DFT results

A neutral vacancy on the aluminum sublattice (V_Al) (site 1 of 6) in Al6P3As2Sb [Cm] (36-atom supercell) was studied in r2SCAN+D3(BJ)-ATM, where its net μ_spin per cell equals 1 μ_B and its max. atomic spin moment m_s equals 0.140 μ_B.